First-principles data

Bi2Si3O9 (P63/m, hexagonal), H incorporated on the O sublattice (next to 2 Si), 1-in-18 replacement by MACE-MPA-0 (machine-learned potential) => substitutional energy 4.66 eV
TiPtNiZn (I-4m2, tetragonal), (100) surface, film 7.6 angstroms in thickness by r2SCAN => surface energy γ 2.16 J/m²
β-Cr2N (P-31m) by AM05 => electronic DOS in a window of about ±0.4 eV centered on the Fermi energy 1.078 states/eV per atom
Fe3CoPt4 (P4/mmm, tetragonal), (110) surface, film 7.6 angstroms in thickness by WC (remark: doubtful: it includes the strain energy of another functional's geometry) => surface energy γ 2.73 J/m²